Task: estimate the DFT-r2SCAN result for Ge substituting for P (site 3 of 10) in SrSi7P10 (P1) (1 in 20).
Answer: calculated widest gap near the Fermi level 0.401 eV and calculated gap between filled and empty levels 0.401 eV

Q: What does DFT-HSE06 give for a (101) slab of tetragonal AgAlSe$_2$ (#84) (12.9 Å thick film)?
A: The calculated band gap is 3.44 eV.
As measured, bulk AgAlSe2 (chalcopyrite, I-42d) has a band gap of 2.55 eV.

Task: estimate the DFT-PBEsol result for vanadium-site W ($\mathrm{W_{V}}$) (site 1 of 5) in monoclinic V$_{11}$Ru (#12) (1 in every 22 substituted).
Answer: substitution energy -0.04 eV

Q: What does DFT-HSE06 give for rutile GeO$_2$ (#136)?
A: The calculated widest gap near the Fermi level is 3.770 eV and the calculated gap between filled and empty levels is 3.770 eV.
When it is measured, the band gap is 4.68 eV (rutile).

Task: estimate the DFT-PBEsol result for monoclinic Ta$_6$OsRu (#12).
Answer: volume 16.5 Å³ per atom

Task: estimate the DFT-PBEsol result for a neutral Zn-on-Ru antisite in RuZnSn4 (I4/mcm) (24-atom cell, from the pure elements).
Answer: formation energy 2.56 eV

Task: estimate the DFT (LDA) result for MgMn2Cl6 (C2/m) (remark: not the ground state).
Answer: electron effective mass 1.83 electron masses

Q: What does DFT-r2SCAN give for orthorhombic CaNi$_3$PdGa$_6$ (#38)?
A: The bulk modulus is 117 GPa.

Q: What does DFT-r2SCAN give for P-site Sn ($\mathrm{Sn_{P}}$) (site 1 of 3) in monoclinic Ga$_2$Al$_6$N$_5$P$_3$ (#8) (1 in every 9 substituted)?
A: The density of states within about 0.4 eV of the Fermi level is 0.110 states/eV per atom.

Q: What does r2SCAN+rVV10 give for hexagonal ZrNi$_2$Si (#194)?
A: The density of states within about 0.2 eV of the Fermi level is 0.691 states/eV per atom.

Task: estimate the MACE-MPA-0+D3(BJ) (machine-learned potential) result for trigonal Zr$_3$S$_2$Se$_4$ (#156).
Answer: elastic constant C44 8.58 GPa and Poisson's ratio (Hill average) 0.233

Task: estimate the DFT-HSE06 result for a neutral O interstitial ($\mathrm{O_{i}}$) in rhombohedral Rb$_2$FeSe$_2$O$_6$ (#166) (44 atoms/cell).
Answer: net spin moment of the cell 18 μB and largest spin moment on one atom 3.862 μB

Q: What does DFT-PBEsol give for the (100) surface of CeCoGe (P4/nmm) (4.1 Å film)?
A: The surface energy is 1.21 J/m².

Task: estimate the vdW-DF-C09 result for a (10$\bar{1}$1) slab of ilmenite-type ZnSnO$_3$ (4.4 Å thick film) (remark: doubtful: it includes the strain energy of another functional's geometry).
Answer: surface energy 1.97 J/m²

Task: estimate the DFT-r2SCAN result for the (110) surface of RuPt5 (P4/mmm) (7.7 Å film).
Answer: mean distance to the nearest neighbour 2.651 Å, distance between the film's outermost nuclei 5.750 Å and shortest distance between two atoms 2.542 Å

Task: estimate the DFT-PBEsol result for Nb-site Cd ($\mathrm{Cd_{Nb}}$) in L12 NbRu$_3$ (#221) (1 in every 8 substituted) (remark: doubtful).
Answer: substitution energy 2.86 eV

Q: What does DFT-HSE06 give for the (010) surface of FeCo3Pd3 (Imm2) (7.1 Å film)?
A: The density of states within about 0.2 eV of the Fermi level is 0.319 states/eV per atom, the spin polarisation near the Fermi level is -33.32 % and the largest spin moment on one atom is 3.459 μB.

Q: What does DFT-r2SCAN give for a (010) slab of orthorhombic ordered Ta$_{0.5}$Nb$_{0.5}$W$_3$ (#44) (11.2 Å thick film)?
A: The work function is 4.76 eV.

Task: estimate the DFT-r2SCAN result for the (0001) surface of PtCu3 (P63/mmc) (6.3 Å film).
Answer: calculated band gap 0.00 eV
Experimentally, bulk PtCu3 (disordered fcc (A1), Fm-3m) has a band gap of 0 eV (metallic, no gap).

Task: estimate the PET-MAD-S 1.6 (machine-learned potential) result for tetragonal ordered Hf$_{0.5}$Zr$_{1.5}$Pd (#99).
Answer: volume 19.9 Å³ per atom

Task: estimate the PET-OMat-S+D3(BJ) (machine-learned potential) result for a sheet of CuV2F12 (P-1) (2 layers).
Answer: cleavage energy 0.22 J/m²

Q: What does MACE-MPA-0 (machine-learned potential) give for Hf3Ag2 (I4/mmm)?
A: The volume is 20.2 Å³ per atom.

Task: estimate the MGGAC result for a (11$\bar{2}$0) slab of trigonal Sn$_2$Ge$_3$C (#156) (7.9 Å thick film).
Answer: ionization energy 4.76 eV

Q: What does DFT-PBEsol give for Sc2SbS (R3m)?
A: The elastic Debye temperature is 324.4 K.